Computed values

A (111) film of TiPt3 (about 9 Å thick, with Pd for the outermost Pt) was studied in DFT (PBE), where its workfunction equals 4.90 eV.
The (11-20) surface of SnGeSe2 in R3m (8.2 Å film) was studied in HSE06@PBE, where its EA equals 3.78 eV.